DFT results

* MnCo2In (space group Fm-3m): HSE net magnetization 1.7 μB per atom
* NiCuTe, (001) film, about 12 Å thick (on the ordered crystal's own axes), with Fe for the outermost Cu: GGA-PBEsol net magnetization 0.6 μB per atom